{"formula": "Sc4As3S", "sg": "Cmmm", "case": "biaxial ε∥ = +2%, (001) plane", "xc": "PET-MAD-S 1.6 (machine-learned potential)", "lowest optical phonon at the zone centre (negative if imaginary) [cm⁻¹]": 101.0}
{"formula": "Ti3Co2Ga3", "sg": "P-62m", "xc": "HSE", "lowest optical phonon at the zone centre (negative if imaginary) [cm⁻¹]": 123.4}
{"formula": "CrB-type ZrSi", "xc": "HISS", "lowest optical phonon at the zone centre (negative if imaginary) [cm⁻¹]": 166.3}
{"formula": "Sr2Ca4TeSe5", "sg": "C2", "case": "+2.25% shear strain between [100] and [010]", "xc": "SevenNet-l3i5+D3(BJ) (machine-learned potential)", "lowest optical phonon at the zone centre (negative if imaginary) [cm⁻¹]": 75.51}